{"compound": "Sc8CoNi2", "space_group": "C2/m, #12", "method": "r2SCAN", "bulk modulus [GPa]": 73}
{"compound": "ErSbO4", "space_group": "P-1", "method": "the study of doping limits (r2SCAN, against HSE06's band edges)", "n-type doping limit below the conduction band minimum [eV]": 0.05}
{"compound": "NaSr15Cu8O24", "space_group": "C2, #5", "method": "r2SCAN+U", "density ρ [g/cc]": 5.36, "formation energy ΔEcp relative to the most competing phases [meV per atom]": 5}
{"compound": "Ca2Pd3Ge", "space_group": "R-3m", "method": "r2SCAN", "V/N [Å3/atom]": 18.7}